First-principles data

According to transition-state theory on HSE06-D3(BJ)//r2SCAN+rVV10 with a ωB97M-V cluster correction, the etch step (*N)2(*NH)HfF + H2O(g) → (*N)2HfF(OH)···*NH2 (H2O adding across the Hf-N back bond (to *NH); Hf in place of the reacting Si atom; the site also has a dative bond to *NH) on β-Si3N4(0001) with 6.0 NH2 and 6.0 NH per nm² (1.50 nm² cell) (remark: r2SCAN+rVV10 missed its lab check on barriers) has a log10 reaction rate (s⁻¹ per free site, from gas, 1 Torr, 25 °C) of 3.9, a log10 reaction rate (s⁻¹ per free site, from gas, 1 Torr, 250 °C) of 2.8, a log10 reaction rate (s⁻¹ per free site, from gas, 1 Torr, 600 °C) of 2.4, a common logarithm of the rate coefficient in s⁻¹ for crossing the barrier from the adsorbed state at 25 °C of 4.4, a common logarithm of the rate coefficient in s⁻¹ for crossing the barrier from the adsorbed state at 250 °C of 8.1 and a common logarithm of the rate coefficient in s⁻¹ for crossing the barrier from the adsorbed state at 600 °C of 10.2.